DFT results

BaInGaS4 in I-4 by HSE06 => formation energy per atom -1.25 eV atom⁻¹
In2ON in P4/mmm by r²SCAN => formation energy per atom -0.42 eV atom⁻¹
AgMgBeAlTe4 in I-4 by r2SCAN+rVV10 => formation energy per atom -0.56 eV atom⁻¹
Al2Nb2O7 in C2/m by HSE06 => formation energy per atom -2.79 eV atom⁻¹
KHoS2 in R-3m by r2SCAN+rVV10 => formation energy per atom -2.21 eV atom⁻¹
BiZnAlSe4 in P4/nnc by r2SCAN+rVV10 => formation energy per atom -0.65 eV atom⁻¹
BaGa2SnO6 in C2/m by HSE06 => formation energy per atom -2.07 eV atom⁻¹
V3NiB5 in Cmcm by r²SCAN => formation energy per atom -0.71 eV atom⁻¹
TiNiZn2 in Fm-3m by r²SCAN => formation energy per atom -0.23 eV atom⁻¹
CsGa3F9 in P6/mmm by r²SCAN => formation energy per atom -2.78 eV atom⁻¹
GaNbN2 in P63/mmc by PBEsol => formation energy per atom -0.71 eV atom⁻¹
RhBO3 in P63/m by r²SCAN => formation energy per atom -1.59 eV atom⁻¹
HgGeF6 in R-3 by r²SCAN => formation energy per atom -2.28 eV atom⁻¹
Ge2SiI6 in R-3 by r2SCAN+rVV10 => formation energy per atom -0.22 eV atom⁻¹
NdScTe6 in C2/m by r2SCAN+rVV10 => formation energy per atom -0.99 eV atom⁻¹
antiperovskite Mg3SbN by r²SCAN => formation energy per atom -0.76 eV atom⁻¹
Hf5B2CTe2 in R-3m by r²SCAN => formation energy per atom -0.82 eV atom⁻¹
PdAu3H in P3m1 by r²SCAN => formation energy per atom -0.01 eV atom⁻¹
dimagnesium iron hexahydride (Mg2FeH6) in Fm-3m by r²SCAN => formation energy per atom -0.32 eV atom⁻¹; vs measured: formation enthalpy -247.2 kJ/mol
MgBi2O in Pmna by r²SCAN => formation energy per atom -1.27 eV atom⁻¹
CoNi6Cu in P4/mmm by r²SCAN => formation energy per atom 0.02 eV atom⁻¹
LiY2NCl2 in P-3m1 by r2SCAN+D4 => formation energy per atom -1.93 eV atom⁻¹
Hf4CN3 in P4/mmm by r²SCAN => formation energy per atom -1.72 eV atom⁻¹
In2MoN4 in Fd-3m by r2SCAN+rVV10 => formation energy per atom -0.15 eV atom⁻¹
Nb6InSb in Pm-3 by PBEsol => formation energy per atom -0.17 eV atom⁻¹
Hg5Zn7S12 in I-4 by r2SCANh => formation energy per atom -0.69 eV atom⁻¹
Hf3Co2Cu2Bi4 in P-4m2 by r²SCAN => formation energy per atom -0.17 eV atom⁻¹
Cs6Cr7Te10 in Amm2 by r²SCAN => formation energy per atom -0.75 eV atom⁻¹
AgAuGa2Te4 in Pc by r2SCAN+rVV10 => formation energy per atom -0.25 eV atom⁻¹
Y3GeSe2 in Immm by r²SCAN => formation energy per atom -1.82 eV atom⁻¹
Bi2O4F in C2/c by r2SCAN+rVV10 => formation energy per atom -1.12 eV atom⁻¹
ZnGe2Se in R3m by r²SCAN => formation energy per atom -0.30 eV atom⁻¹